{"formula": "CaAu5Zn", "sg": "No. 119", "xc": "DFT-r2SCAN", "ΔEf [eV/atom]": -0.46}
{"formula": "G-phase Ta6Fe16Si7", "xc": "DFT-r2SCAN", "ΔEf [eV/atom]": -0.31}
{"formula": "K2PbBe2F8", "sg": "No. 166", "xc": "r²SCAN+rVV10", "ΔEf [eV/atom]": -3.25}
{"formula": "Sc2GeO5", "sg": "No. 15", "xc": "DFT-r2SCAN", "ΔEf [eV/atom]": -3.07}
{"formula": "NbS3-I", "case": "without spin polarization", "xc": "r²SCAN+rVV10", "ΔEf [eV/atom]": -0.95}
{"formula": "Cu2Al2TeSe3", "sg": "C2", "xc": "DFT-HSE06", "ΔEf [eV/atom]": -0.72}
{"formula": "NaHg2In2", "sg": "No. 139", "xc": "DFT-r2SCAN", "ΔEf [eV/atom]": -0.13}
{"formula": "Li2SrAl2Sn2", "sg": "No. 166", "xc": "DFT-r2SCAN", "ΔEf [eV/atom]": -0.44}
{"formula": "CaSmGa3O7", "sg": "No. 35", "xc": "DFT-r2SCAN", "ΔEf [eV/atom]": -2.65}
{"formula": "Ho6ZnS4", "sg": "No. 63", "xc": "r²SCAN+rVV10", "ΔEf [eV/atom]": -1.77}
{"formula": "Sn(OH)Cl", "sg": "No. 2", "xc": "r²SCAN+rVV10", "ΔEf [eV/atom]": -1.22}
{"formula": "BaAu4Cd4", "sg": "P42/nmc", "xc": "r²SCAN+rVV10", "ΔEf [eV/atom]": -0.38}